crystal, system, method, remark, result
Ge(110) with H termination away from the reaction site, "reaction GeH3SiH3(g) → GeH2SiH3* + H* (dissociative adsorption) at two bonded surface atoms (bare Ge and bare Ge), 1.36 nm² slab cell", rev-vdW-DF2//r²SCAN+rVV10, r2SCAN+rVV10 missed its lab check on barriers, activation barrier (from the adsorbed state) 0.76 eV; transition-state energy (relative to the separated reactants) 0.38 eV; reverse barrier 1.81 eV; overall barrier (largest rise from any state to a later one) 0.76 eV
amorphous indium-gallium oxide (2:1 In:Ga), "In atom (bonded to 6 O; 3.72 Å from the defect) at an O vacancy (charge 0; the missing O was bonded to 2 In and 2 Ga; nearest metals Ga at 1.6 Å, Ga at 1.7 Å, In at 2.6 Å, In at 2.8 Å and Ga at 3.4 Å)", HSE06 on r²SCAN geometries, "such values missed their lab check, which had only other elements; a learned potential made the glass; includes a lasting rearrangement of the glass", quadrupole coupling C_Q of ¹¹⁵In 196 MHz
amorphous In-Ga-Zn-O (In:Ga:Zn = 3:2:1), "O atom (bonded to 3 In and 1 Ga at 2.07 to 2.27 Å), non-defective cell, melt-quench realization 7", r²SCAN with semicore states, such values missed their lab check; a learned potential made the glass, quadrupole coupling C_Q of ¹⁷O 2.70 MHz
rutile-phase TiO₂ containing 1 Pb and 2 Ta in place of Ti atoms per 16 formula units, "most stable of the configurations considered, sp. gr. P1, a ≤ b (ideal rutile axes), single domain at 0 K, cell fixed at its stress-free shape and volume", r²SCAN+rVV10 with PBEsol's Born charges and ε∞, "this method missed its lab check; the rutile cell can't hold a distortion that may lower it; the cell is polar, so this may be a frozen ferroelectric's response; the gap is narrow, which makes responses unsure; undoped rutile TiO2 comes out much too soft", mean static permittivity 203; static permittivity along a 146; static permittivity along b 147; static permittivity along c 314